First-principles data

CsMgInAs2 (C2/m), (010) surface, 4.4 Å film; MS0; electron affinity 2.52 eV
Ga2PAs, (110) film, about 10 Å thick, with N for the outermost As; DFT (PBEsol) (remark: doubtful: the cells may differ in a second way, such as a distortion that only some of them made, so their differences needn't come from the stated change); electron affinity 4.50 eV
BeSiSb2 (I-42d), (110) surface, 8.2 Å film; LAK; electron affinity 4.60 eV
CsCNSe (Pnma), (010) surface, 15.9 Å film; EV93; electron affinity 1.27 eV
(100) CaGa2N4Si surface (I-42m, no. 121), d_slab = 7.4 Å; TASK; electron affinity 4.02 eV
(100) Br3ClCs2Hg surface (Immm, no. 71), d_slab = 5.4 Å; HISS+SOC; electron affinity 3.27 eV
(100) AuS2Tl surface (P4/mbm, no. 127), d_slab = 14.8 Å; DFT (PBEsol); electron affinity 4.98 eV
(110) As2In3Sb surface (Cmc2_1, no. 36), d_slab = 4.3 Å; mTASK; electron affinity 2.64 eV
(11-20) CdHgMg2Se4 surface (P3m1, no. 156), d_slab = 10.7 Å; r2SCAN meta-GGA; electron affinity 4.14 eV
(100) AgPS surface (Pnma, no. 62), d_slab = 17.7 Å; HISS; electron affinity 4.13 eV
(100) AgCd2GaS4 surface (I-42m, no. 121), d_slab = 11.5 Å; r2SCAN meta-GGA; electron affinity 4.92 eV
(100) iron(II) selenate surface (Pmn2_1, no. 31), d_slab = 11.9 Å; r2SCAN+rVV10 (remark: not the ground state); electron affinity 4.62 eV